DFT results

Ni2PtGa [P4/mmm, tetragonal] | DFT (r2SCAN) (remark: not an altermagnet) | maximum spin polarization of the current over all directions 0.00 % | largest altermagnetic band splitting 0.00 eV | mean altermagnetic band splitting 0.000 eV
ThCr2Si2-type BaCo2As2 [I4/mmm, tetragonal] | DFT (r2SCAN) (remark: not an altermagnet) | maximum spin polarization of the current over all directions 0.00 % | largest altermagnetic band splitting 0.00 eV | mean altermagnetic band splitting 0.000 eV
CaGd4O7 [P-1] | DFT (r2SCAN) (remark: not an altermagnet) | maximum spin polarization of the current over all directions 0.00 % | largest altermagnetic band splitting 0.00 eV | mean altermagnetic band splitting 0.000 eV
perovskite gadolinium orthogallate | DFT (r2SCAN) (remark: not an altermagnet) | maximum spin polarization of the current over all directions 0.00 % | largest altermagnetic band splitting 0.00 eV | mean altermagnetic band splitting 0.000 eV
η-manganese(II) nitride | DFT (r2SCAN) (remark: not an altermagnet) | maximum spin polarization of the current over all directions 0.00 % | largest altermagnetic band splitting 0.00 eV | mean altermagnetic band splitting 0.000 eV
YMo16O44 [P1] | r2SCAN+U (remark: not an altermagnet) | maximum spin polarization of the current over all directions 0.00 % | largest altermagnetic band splitting 0.00 eV | mean altermagnetic band splitting 0.000 eV
KNa2FeO3 [Pnma] | DFT (r2SCAN) (remark: not an altermagnet) | maximum spin polarization of the current over all directions 0.00 % | largest altermagnetic band splitting 0.00 eV | mean altermagnetic band splitting 0.000 eV
HfNi5 [F-43m, cubic] | DFT (r2SCAN) (remark: not an altermagnet) | maximum spin polarization of the current over all directions 0.00 % | largest altermagnetic band splitting 0.00 eV | mean altermagnetic band splitting 0.000 eV
alpha-copper(II) orthovanadate [P-1, triclinic] | r2SCAN+U (remark: not an altermagnet) | maximum spin polarization of the current over all directions 0.00 % | largest altermagnetic band splitting 0.00 eV | mean altermagnetic band splitting 0.000 eV
MnNi4Ga3 [R-3m] | DFT (r2SCAN) (remark: not an altermagnet) | maximum spin polarization of the current over all directions 0.00 % | largest altermagnetic band splitting 0.00 eV | mean altermagnetic band splitting 0.000 eV
dicobalt germanide [Pnma, orthorhombic] | DFT (r2SCAN) (remark: not an altermagnet) | maximum spin polarization of the current over all directions 0.00 % | largest altermagnetic band splitting 0.00 eV | mean altermagnetic band splitting 0.000 eV
Mn6N [C2/m, monoclinic] | DFT (r2SCAN) (remark: not an altermagnet) | maximum spin polarization of the current over all directions 0.00 % | largest altermagnetic band splitting 0.00 eV | mean altermagnetic band splitting 0.000 eV
Mn12Fe17 [I-43m, cubic] | DFT (r2SCAN) (remark: not an altermagnet) | maximum spin polarization of the current over all directions 0.00 % | largest altermagnetic band splitting 0.00 eV | mean altermagnetic band splitting 0.000 eV
Fe4Si [I4/m] | DFT (r2SCAN) (remark: not an altermagnet) | maximum spin polarization of the current over all directions 0.00 % | largest altermagnetic band splitting 0.00 eV | mean altermagnetic band splitting 0.000 eV
V2WO8 [Cm, monoclinic] | r2SCAN+U (remark: not an altermagnet) | maximum spin polarization of the current over all directions 0.00 % | largest altermagnetic band splitting 0.00 eV | mean altermagnetic band splitting 0.000 eV
Mn2Sn3O8 [C2/m, monoclinic] | DFT (r2SCAN) (remark: not an altermagnet) | maximum spin polarization of the current over all directions 0.00 % | largest altermagnetic band splitting 0.00 eV | mean altermagnetic band splitting 0.000 eV